DFT results

CdSe (space group P6₃mc), Br substituting for Se (Br_Se), 2b position, (x, y, z) = (1/3, 2/3, 0.44), growth chemical potentials giving the defect its lowest E_form; r2SCAN+rVV10 with HSE06 band edges; formation energy with Fermi level in mid gap -0.23 eV
CsMgBr₃ (space group P6₃/mmc), (112̄0) face, terminated by Br over CsMgBr; r2SCAN+rVV10; computed gap at face 4.69 eV
Ba₄Nb₁₄O₂₃ (space group Cmmm), O vacancy diffusion, path: the easiest; r2SCAN on a learned potential's paths; migration barrier 1.01 eV
InAlVF₆ (space group P312), (21̄1̄4) face, terminated by F over InAlVF₄, from the bulk band edges; r2SCAN+U; electron affinity 2.5 eV
ZnTiN2 (space group I-42d), (110) surface, ending in ZnTiN2 over ZnTiN2; r²SCAN; outer atoms move out from slab middle (N) -0.04 Å; outer atoms move out from slab middle (Zn) -0.30 Å; outer atoms move out from slab middle (Ti) 0.02 Å
(VₓGa₁₋ₓ)₂O₃ (x = 0.75) (space group C2/c), chemically disordered alloy; r2SCAN+U; formation energy -2.4 eV per atom
SrCa₂P₂ (space group P3̄m1), Mn substituting for Ca (Mn_Ca); r2SCAN+rVV10 with HSE06 band edges; transition level above valence band (+2/+1) 0.14 eV; transition level below conduction band (+2/+1) 2.18 eV; transition level above valence band (+1/0) 0.31 eV; transition level below conduction band (+1/0) 2.01 eV
InAlO3 (space group P63/mmc), Al vacancy; r2SCAN with HSE06 band edges (remark: further charges may be stable); transition level above valence band (+2/0) 0.62 eV; transition level below conduction band (+2/0) 3.44 eV; transition level above valence band (-2/-3) 2.71 eV; transition level below conduction band (-2/-3) 1.35 eV
CaMoO₃ (space group Pnma), (100) face, terminated by 2 O over Ca; r²SCAN; work function 3.7 eV
rock-salt ZrN, S as a dilute alloying solute; r²SCAN (remark: it replaces N); heat of solution at saturation 2.27 eV; change of volume 11.2 Å³ per solute atom; strongest binding with a neighbouring vacancy 1.01 eV
zinc-blende InAs (space group F4̄3m), Nb substituting for In (Nb_In), Δμ at the growth limit of lowest defect ΔHf; r2SCAN+rVV10 with HSE06 band edges; formation energy with Fermi level at valence band top (charge +2) 1.74 eV; formation energy with Fermi level at valence band top (charge +1) 1.88 eV; formation energy with Fermi level at valence band top (charge 0) 2.26 eV
GaAl₂P₃ (space group Cc), missing P atom (V_P), site 4a: 0.37 0.42 0.13; HSE06 (remark: further charges may be stable); transition level above valence band (+3/+1) 0.40 eV; transition level below conduction band (+3/+1) 1.89 eV; transition level above valence band (+1/-1) 1.46 eV; transition level below conduction band (+1/-1) 0.83 eV